According to HSE06, cubic SrHfO3 has a computed energy gap of 5.2 eV. In the lab, it shows a band gap of 6.1 eV (cubic perovskite).